Calculated properties

r2SCAN ΔSCF on r2SCAN+rVV10 geometries run on hydroxylated α-cristobalite SiO2(101) (single silanols, 4.9 OH/nm²), N atom (in C4H15HfN2O3Si; bonded to 2 C, Si and Hf) of the adsorbed product of the step Hf-O-H* + SiH(NMe2)3 → Hf-O-SiH(NMe2)2* + HNMe2 (earlier: HfCl4 binds at O-H and loses Cl as HCl, then H2O replaces the grafted group's Cl with OH, releasing HCl (three times)), adsorbed at an areal density of 0.61/nm² (remark: not checked against measurements; the product may have lower forms) finished: N 1s binding energy shift with respect to N bound to 2 C and one Si in gaseous tris(dimethylamino)silane = 1.09 eV, initial-state contribution to the N 1s core-level shift relative to N bonded to 2 C and Si in gas-phase SiH(NMe2)3 = 1.84 eV, final-state (screening) part of the N 1s shift (relative to N bonded to 2 C and Si in gaseous SiH(NMe2)3) = -0.75 eV
PBEsol ΔSCF on r2SCAN+rVV10 geometries run on β-Si3N4(0001) with 6.0 NH2 and 6.0 NH per nm², N atom (in C6H23HfN6Ti; bonded to 2 H and Hf; accepting an H bond from N) of the adsorbed product of the step Hf-N-H* + Ti(NMe2)4 → Hf-N-Ti(NMe2)3* + HNMe2 (earlier: HfCl4 binds at N-H and loses Cl as HCl, then NH3 replaces the grafted group's Cl with NH2, releasing HCl (three times)), coverage 0.67 per nm² (remark: not checked against measurements; the product may have lower forms) finished: N 1s core-level shift with respect to N bound to 3 H atoms in gaseous NH3 = -4.57 eV